DFT results

Formula	Space group	Case	Theory	Remark	Result
tetragonal trinickel phosphide	-	r2SCAN-optimized geometry	hybrid DFT (HSE06)	-	ballistic conductance per unit area across the (001) plane 0.585 ×10¹⁵ S/m²; ballistic conductance per unit area across the (100) plane 0.361 ×10¹⁵ S/m²; ballistic conductance per unit area across the (110) plane 0.370 ×10¹⁵ S/m²; ballistic conductance per unit area across the (101) plane 0.558 ×10¹⁵ S/m²; ballistic conductance per unit area across the (111) plane 0.538 ×10¹⁵ S/m²
tetragonal Nb3Be2	No. 127	-	DFT (r2SCAN)	not checked against measurements	ballistic conductance per unit area across the (001) plane 0.897 ×10¹⁵ S/m²; ballistic conductance per unit area across the (100) plane 0.746 ×10¹⁵ S/m²; ballistic conductance per unit area across the (110) plane 0.691 ×10¹⁵ S/m²; ballistic conductance per unit area across the (101) plane 0.882 ×10¹⁵ S/m²; ballistic conductance per unit area across the (111) plane 0.859 ×10¹⁵ S/m²; direction-averaged specific Sharvin conductance 0.799 ×10¹⁵ S/m²
B2 AuZn	Pm-3m	-	DFT (r2SCAN)	not checked against measurements; the lattice has imaginary phonons at 295 K in one or more functionals	ballistic conductance per unit area across the (001) plane 0.911 ×10¹⁵ S/m²; ballistic conductance per unit area across the (110) plane 0.892 ×10¹⁵ S/m²; ballistic conductance per unit area across the (111) plane 0.928 ×10¹⁵ S/m²; direction-averaged specific Sharvin conductance 0.905 ×10¹⁵ S/m²
Rh2Si	Pnma	-	r2SCAN+SOC	not checked against measurements	ballistic conductance per unit area across the (111) plane 0.488 ×10¹⁵ S/m²; direction-averaged specific Sharvin conductance 0.504 ×10¹⁵ S/m²
orthorhombic NaPd3H2	No. 65	DFT-r2SCAN optimised structure, c0 < a0 < b0	LAK	-	ballistic conductance per unit area across the (001) plane 0.612 ×10¹⁵ S/m²; ballistic conductance per unit area across the (100) plane 0.364 ×10¹⁵ S/m²; ballistic conductance per unit area across the (010) plane 0.411 ×10¹⁵ S/m²; ballistic conductance per unit area across the (110) plane 0.364 ×10¹⁵ S/m²; ballistic conductance per unit area across the (101) plane 0.573 ×10¹⁵ S/m²; ballistic conductance per unit area across the (011) plane 0.590 ×10¹⁵ S/m²
orthorhombic Na3Cu4S4	No. 55	DFT-r2SCAN optimised structure, c0 < a0 < b0	DFT-PBEsol	-	ballistic conductance per unit area across the (001) plane 0.364 ×10¹⁵ S/m²; ballistic conductance per unit area across the (100) plane 0.0356 ×10¹⁵ S/m²; ballistic conductance per unit area across the (010) plane 0.0288 ×10¹⁵ S/m²; ballistic conductance per unit area across the (110) plane 0.0351 ×10¹⁵ S/m²; ballistic conductance per unit area across the (101) plane 0.324 ×10¹⁵ S/m²; ballistic conductance per unit area across the (011) plane 0.353 ×10¹⁵ S/m²
Y5Ge3	P63/mcm	r2SCAN structure	DFT-PBEsol	-	ballistic conductance per unit area across the (0001) plane 0.203 ×10¹⁵ S/m²; ballistic conductance per unit area across the (10-10) plane 0.158 ×10¹⁵ S/m²; ballistic conductance per unit area across the (11-20) plane 0.157 ×10¹⁵ S/m²; ballistic conductance per unit area across the (10-11) plane 0.194 ×10¹⁵ S/m²
post-perovskite NaIrO3	-	r²SCAN meta-GGA geometry, axes labelled b, c, a from longest to shortest	hybrid DFT (HSE06)	-	ballistic conductance per unit area across the (001) plane 0.384 ×10¹⁵ S/m²; ballistic conductance per unit area across the (100) plane 0.657 ×10¹⁵ S/m²; ballistic conductance per unit area across the (010) plane 0.0308 ×10¹⁵ S/m²; ballistic conductance per unit area across the (110) plane 0.629 ×10¹⁵ S/m²; ballistic conductance per unit area across the (101) plane 0.669 ×10¹⁵ S/m²; ballistic conductance per unit area across the (011) plane 0.317 ×10¹⁵ S/m²
LuPdGa2	Cmcm	r2SCAN structure, axes a < c < b	DFT (r2SCAN)	-	ballistic conductance per unit area across the (111) plane 0.516 ×10¹⁵ S/m²
FeB-type YPt	Pnma	r2SCAN structure, axes b < c < a	DFT-PBEsol	-	ballistic conductance per unit area across the (001) plane 0.372 ×10¹⁵ S/m²; ballistic conductance per unit area across the (100) plane 0.491 ×10¹⁵ S/m²; ballistic conductance per unit area across the (010) plane 0.537 ×10¹⁵ S/m²; ballistic conductance per unit area across the (110) plane 0.520 ×10¹⁵ S/m²; ballistic conductance per unit area across the (101) plane 0.420 ×10¹⁵ S/m²; ballistic conductance per unit area across the (011) plane 0.463 ×10¹⁵ S/m²
L12 lanthanum tristannide	No. 221	-	TASK	not checked against measurements; the lattice has imaginary phonons at 295 K in one or more functionals	ballistic conductance per unit area across the (001) plane 0.796 ×10¹⁵ S/m²; ballistic conductance per unit area across the (110) plane 0.776 ×10¹⁵ S/m²; ballistic conductance per unit area across the (111) plane 0.771 ×10¹⁵ S/m²; direction-averaged specific Sharvin conductance 0.787 ×10¹⁵ S/m²
orthorhombic Li2La2Ge3	No. 63	r²SCAN meta-GGA geometry, axes labelled b, c, a from longest to shortest	hybrid DFT (HSE06)	-	ballistic conductance per unit area across the (001) plane 0.111 ×10¹⁵ S/m²; ballistic conductance per unit area across the (100) plane 0.109 ×10¹⁵ S/m²; ballistic conductance per unit area across the (010) plane 0.0575 ×10¹⁵ S/m²; ballistic conductance per unit area across the (110) plane 0.108 ×10¹⁵ S/m²; ballistic conductance per unit area across the (101) plane 0.111 ×10¹⁵ S/m²; ballistic conductance per unit area across the (011) plane 0.106 ×10¹⁵ S/m²
TaNiP2	Pnma	r2SCAN structure, axes b < a < c	hybrid DFT (HSE06)	-	ballistic conductance per unit area across the (111) plane 0.307 ×10¹⁵ S/m²
Ni2Zn3Si	Fd-3m	r2SCAN structure	DFT-PBEsol	-	ballistic conductance per unit area across the (001) plane 0.581 ×10¹⁵ S/m²; ballistic conductance per unit area across the (110) plane 0.592 ×10¹⁵ S/m²; ballistic conductance per unit area across the (111) plane 0.583 ×10¹⁵ S/m²
hexagonal Zr5Sn3S	No. 193	r2SCAN-optimized geometry	DFT-PBEsol	-	ballistic conductance per unit area across the (0001) plane 0.340 ×10¹⁵ S/m²; ballistic conductance per unit area across the (10-10) plane 0.197 ×10¹⁵ S/m²; ballistic conductance per unit area across the (11-20) plane 0.203 ×10¹⁵ S/m²; ballistic conductance per unit area across the (10-11) plane 0.301 ×10¹⁵ S/m²
orthorhombic LuPtSi	No. 62	r²SCAN geometry, b < a < c setting	r2SCAN+SOC	-	ballistic conductance per unit area across the (111) plane 0.490 ×10¹⁵ S/m²
orthorhombic MoPt2Si3	No. 26	r²SCAN meta-GGA geometry, axes labelled b, c, a from longest to shortest	r2SCAN+SOC	-	ballistic conductance per unit area across the (001) plane 0.334 ×10¹⁵ S/m²; ballistic conductance per unit area across the (100) plane 0.314 ×10¹⁵ S/m²; ballistic conductance per unit area across the (010) plane 0.183 ×10¹⁵ S/m²; ballistic conductance per unit area across the (110) plane 0.301 ×10¹⁵ S/m²; ballistic conductance per unit area across the (101) plane 0.344 ×10¹⁵ S/m²; ballistic conductance per unit area across the (011) plane 0.295 ×10¹⁵ S/m²
tetragonal CaCu2Si2	No. 139	r2SCAN-optimized geometry	DFT (r2SCAN)	-	ballistic conductance per unit area across the (001) plane 0.676 ×10¹⁵ S/m²; ballistic conductance per unit area across the (100) plane 0.562 ×10¹⁵ S/m²; ballistic conductance per unit area across the (110) plane 0.555 ×10¹⁵ S/m²; ballistic conductance per unit area across the (101) plane 0.590 ×10¹⁵ S/m²; ballistic conductance per unit area across the (111) plane 0.569 ×10¹⁵ S/m²
delta-Ni5Ga3	-	cell chosen so that a < b	RPBE	not checked against measurements	ballistic conductance per unit area across the (111) plane 0.563 ×10¹⁵ S/m²; direction-averaged specific Sharvin conductance 0.560 ×10¹⁵ S/m²
half-Heusler NiZnSb	-	-	r2SCAN+SOC	not checked against measurements	ballistic conductance per unit area across the (001) plane 0.739 ×10¹⁵ S/m²; ballistic conductance per unit area across the (110) plane 0.730 ×10¹⁵ S/m²; ballistic conductance per unit area across the (111) plane 0.775 ×10¹⁵ S/m²; direction-averaged specific Sharvin conductance 0.749 ×10¹⁵ S/m²
tetragonal SrNiSi3	No. 107	r2SCAN-optimized geometry	LAK	-	ballistic conductance per unit area across the (001) plane 0.344 ×10¹⁵ S/m²; ballistic conductance per unit area across the (100) plane 0.513 ×10¹⁵ S/m²; ballistic conductance per unit area across the (110) plane 0.527 ×10¹⁵ S/m²; ballistic conductance per unit area across the (101) plane 0.500 ×10¹⁵ S/m²; ballistic conductance per unit area across the (111) plane 0.520 ×10¹⁵ S/m²
orthorhombic Sc5Rh2In4	No. 55	DFT-r2SCAN optimised structure, c0 < a0 < b0	hybrid DFT (HSE06)	-	ballistic conductance per unit area across the (111) plane 0.419 ×10¹⁵ S/m²
B2 MgRh	-	-	r2SCAN+SOC	not checked against measurements	ballistic conductance per unit area across the (001) plane 0.954 ×10¹⁵ S/m²; ballistic conductance per unit area across the (110) plane 0.960 ×10¹⁵ S/m²; ballistic conductance per unit area across the (111) plane 0.993 ×10¹⁵ S/m²; direction-averaged specific Sharvin conductance 0.965 ×10¹⁵ S/m²
orthorhombic Ca2Hg	No. 62	r²SCAN geometry, b < a < c setting	r2SCAN+SOC	-	ballistic conductance per unit area across the (001) plane 0.180 ×10¹⁵ S/m²; ballistic conductance per unit area across the (100) plane 0.197 ×10¹⁵ S/m²; ballistic conductance per unit area across the (010) plane 0.382 ×10¹⁵ S/m²; ballistic conductance per unit area across the (110) plane 0.353 ×10¹⁵ S/m²; ballistic conductance per unit area across the (101) plane 0.199 ×10¹⁵ S/m²; ballistic conductance per unit area across the (011) plane 0.355 ×10¹⁵ S/m²
LuPdGa	Pnma	r2SCAN structure, axes b < a < c	DFT (r2SCAN)	-	ballistic conductance per unit area across the (001) plane 0.398 ×10¹⁵ S/m²; ballistic conductance per unit area across the (100) plane 0.599 ×10¹⁵ S/m²; ballistic conductance per unit area across the (010) plane 0.563 ×10¹⁵ S/m²; ballistic conductance per unit area across the (110) plane 0.610 ×10¹⁵ S/m²; ballistic conductance per unit area across the (101) plane 0.548 ×10¹⁵ S/m²; ballistic conductance per unit area across the (011) plane 0.529 ×10¹⁵ S/m²
cubic trimolybdenum heptaantimonide	No. 229	r2SCAN-optimized geometry	DFT (r2SCAN)	-	ballistic conductance per unit area across the (001) plane 0.318 ×10¹⁵ S/m²; ballistic conductance per unit area across the (110) plane 0.332 ×10¹⁵ S/m²; ballistic conductance per unit area across the (111) plane 0.335 ×10¹⁵ S/m²
L12 LaPb3	No. 221	r2SCAN-optimized geometry	r2SCAN+SOC	-	ballistic conductance per unit area across the (001) plane 0.584 ×10¹⁵ S/m²; ballistic conductance per unit area across the (110) plane 0.572 ×10¹⁵ S/m²; ballistic conductance per unit area across the (111) plane 0.566 ×10¹⁵ S/m²
orthorhombic RuSb	No. 62	r²SCAN geometry, b < a < c setting	r2SCAN+SOC	-	ballistic conductance per unit area across the (111) plane 0.646 ×10¹⁵ S/m²
cubic La5Ru3Al2	No. 199	r2SCAN-optimized geometry	DFT-PBEsol	-	ballistic conductance per unit area across the (001) plane 0.226 ×10¹⁵ S/m²; ballistic conductance per unit area across the (110) plane 0.226 ×10¹⁵ S/m²; ballistic conductance per unit area across the (111) plane 0.228 ×10¹⁵ S/m²
ScOs2	P63/mmc	-	DFT (r2SCAN)	not checked against measurements	ballistic conductance per unit area across the (0001) plane 0.953 ×10¹⁵ S/m²; ballistic conductance per unit area across the (10-10) plane 0.474 ×10¹⁵ S/m²; ballistic conductance per unit area across the (11-20) plane 0.483 ×10¹⁵ S/m²; ballistic conductance per unit area across the (10-11) plane 0.671 ×10¹⁵ S/m²; direction-averaged specific Sharvin conductance 0.698 ×10¹⁵ S/m²
SrHg2	Imma	r2SCAN structure, axes a < b < c	hybrid DFT (HSE06)	-	ballistic conductance per unit area across the (111) plane 0.422 ×10¹⁵ S/m²
body-centered tetragonal indium metal	-	r2SCAN-optimized geometry	hybrid DFT (HSE06)	-	ballistic conductance per unit area across the (001) plane 1.08 ×10¹⁵ S/m²; ballistic conductance per unit area across the (100) plane 0.975 ×10¹⁵ S/m²; ballistic conductance per unit area across the (110) plane 1.04 ×10¹⁵ S/m²; ballistic conductance per unit area across the (101) plane 1.02 ×10¹⁵ S/m²; ballistic conductance per unit area across the (111) plane 1.03 ×10¹⁵ S/m²